Computed values

Formula  Space group  Theory  Computed band gap [eV]
TeSeO4  Ima2  B1WC  4.2
In6N2AsPSb2  Cm  HSE06  0.0
TaRe2MoP4  P3m1  SCAN  0.0
CdHgSe2  I-42d  HSEsol  0.5